DFT results

As dangling bond backed by three Ga, with the As replaced by O, near the HfO₂/GaAs(110) interface, 1.1 Å into the GaAs from interface 2, the lower (110) face of GaAs against HfO2 by HISS (remark: one site in one model; a metastable level in HSE06; the defect moves or rebonds away from this site; includes a wider rearrangement of the stack; the carrier is trapped on other atoms nearby; the same calculation in HSE06 missed its lab check) → transition level above valence band of GaAs (-1/-2) 0.59 eV
V_O–N complex near the interface of Al₂O₃ with Ga-terminated GaAs(001), 0.1 Å into the amorphous Al2O3 from interface 1, the upper cation-terminated (001) face of GaAs against Al2O3 by TASK (remark: one site in one model; the same calculation in HSE06 missed its lab check) → transition level above valence band of GaAs (0/-1) 0.00 eV